First-principles data

BaPbZr2O6 in Pmm2 was studied in SevenNet-0 (machine-learned potential), where its formation energy equals -2.86 eV per atom.
Ti3Zn in Pmm2 was studied in DFT-PBE, where its formation energy equals -0.03 eV per atom.
Within DFT (LDA), Ge₆O in P3̄1m, No. 162 (remark: doubtful: it includes the strain energy of another functional's geometry) is found to have a formation energy of 0.10 eV per atom.
HfNbC₂ in P4/mmm, No. 123 was studied in AM05, where its formation energy equals -0.81 eV per atom.